First-principles data

Ag<sub>2</sub>HgGeTe<sub>2</sub>S<sub>2</sub> in C2 by r2SCAN+rVV10 -> G 13.6 GPa, Young's modulus 36.8 GPa, Poisson's ratio (μ) 0.35, density 6.34 g/cc, bulk modulus under hydrostatic loading 41.5 GPa, universal anisotropy index A^U 0.96
zirconium iron germanide (ZrFe<sub>6</sub>Ge<sub>4</sub>) in R-3m by r2SCAN -> G 61.1 GPa, Young's modulus 161 GPa, Poisson's ratio (μ) 0.32, density 7.92 g/cc, bulk modulus under hydrostatic loading 148 GPa, universal anisotropy index A^U 3.1